PBEsol gives CaLaCo₂Ru₂ (Imm2) a bulk modulus of 130 GPa.